{"formula": "tetragonal CuAlSe2(101)/tetragonal AgGaS2(101) interface", "xc": "HSE06", "remark": "not checked against measurements", "valence-band edge of CuAlSe2 above that of AgGaS2 [eV]": 0.69, "conduction-band edge of CuAlSe2 above that of AgGaS2 [eV]": 0.72}
{"formula": "Zn(0001) on BP(110) (zinc blende structure)", "xc": "r²SCAN+rVV10", "interface spacing [angstrom]": 2.28}
{"formula": "I-42d ZnSnSb2(100) on I-42d CuAlTe2(110)", "xc": "r²SCAN+rVV10 with HSE06 band edges", "valence-band edge of ZnSnSb2 above that of CuAlTe2 [eV]": 0.53, "conduction-band edge of ZnSnSb2 above that of CuAlTe2 [eV]": -1.22}
{"formula": "cubic LaAlO3(100)/cubic BaO(100) interface", "xc": "r²SCAN+rVV10 with HSE06 band edges", "valence-band edge of LaAlO3 above that of BaO [eV]": -0.56, "conduction-band edge of LaAlO3 above that of BaO [eV]": 1.08}
{"formula": "cubic CsF(100)/orthorhombic P2O5(100) interface", "xc": "r²SCAN+rVV10 with HSE06 band edges", "valence-band edge of CsF above that of P2O5 [eV]": 4.05, "conduction-band edge of CsF above that of P2O5 [eV]": 3.79}
{"formula": "P42/mnm TiO2(110) on F-43m ScPtSb(110)", "xc": "r²SCAN+rVV10", "interface separation energy [J m⁻²]": 1.58, "shortest distance across the interface [angstrom]": 1.96, "dipole potential step across the interface [eV]": 0.71}
{"formula": "film of delafossite PtCoO2(0001) on perovskite GdGaO3(001)", "xc": "r²SCAN+rVV10 with HSE06 band edges", "remark": "this method failed a lab check: a barrier's change between two metals on one substrate; 4f levels left out", "Schottky barrier Φn [eV]": 3.37, "Schottky barrier Φp [eV]": 2.45}
{"formula": "NiGe/CdTe(001) contact", "xc": "r²SCAN with HSE06 band edges", "remark": "this method failed a lab check: a barrier's change between two contacts on one III–V crystal; this method failed a lab check: a barrier's change between two nitrides or other such compounds on Si or Ge", "Schottky barrier Φn [eV]": 0.54, "Schottky barrier Φp [eV]": 0.70}
{"formula": "Ru/InP(100) contact", "xc": "r²SCAN", "interfacial energy [J m⁻²]": 0.32}
{"formula": "largely disordered Zr3Ir gate electrode on Al2O3, interfacial oxygen 7 nm⁻²", "xc": "r²SCAN with HSE06 band edges", "remark": "a learned potential made the glass; doubtful", "Schottky barrier Φp [eV]": 5.026}
{"formula": "P63/mmc Ti3SiC2(0001) on R-3m KNdS2(0001)", "xc": "r²SCAN+rVV10", "shortest distance across the interface [angstrom]": 3.48, "dipole potential step across the interface [eV]": 2.52}
{"formula": "cubic ScN(100)/triclinic In4Sn3O12(01-1) junction", "xc": "r²SCAN+rVV10", "interface separation energy [J m⁻²]": 1.38, "shortest distance across the interface [angstrom]": 2.13, "dipole potential step across the interface [eV]": -1.13}
{"formula": "KTa0.5Nb0.5O3/PbTiO3 on Sr0.5Pb0.5Sn0.75Ti0.25O3(001)", "xc": "a dielectric-dependent hybrid+SOC", "valence-band edge of KTa0.5Nb0.5O3 above that of PbTiO3 [eV]": -1.070, "calculated Eg(KTa0.5Nb0.5O3) [eV]": 3.227, "calculated Eg(PbTiO3) [eV]": 2.318}
{"formula": "Sb_Si at the abrupt SiO2/Si(111) interface", "case": "1.95 × 10¹⁴ atoms per square centimeter", "xc": "r²SCAN", "remark": "a nearly equal site gives another shift; energies inside the oxide are probably several eV too high; an idealized interface; this method failed its lab check", "E(Si site, bulk SiO2) − E(main interface site) [eV]": 5.49, "E(O site, bulk SiO2) − E(main interface site) [eV]": 1.33}
{"formula": "amorphous Mg0.8Y0.2O1.1 on GaN", "xc": "dielectric-dependent PBE0", "remark": "a learned potential made the glass", "calculated gate dielectric bandgap [eV]": 5.653}
{"formula": "amorphous Ti0.6Zn0.4O1.6 on SiGe", "xc": "dielectric-dependent PBE0", "remark": "a learned potential made the glass; this method failed its lab check", "calculated gate dielectric bandgap [eV]": 4.931}